{"formula": "Mg2HgZn2Te5", "sg": "R3m", "case": "(11-20) surface, 9.1 Å film", "xc": "RPBE", "electron affinity [eV]": 3.51}